FeCo, (010) film, film thickness ~12 Å, {110}-oriented with respect to the parent cubic axes, W in place of the outermost Fe
functional: PBEsol
magnetization M: 1.41 μB per atom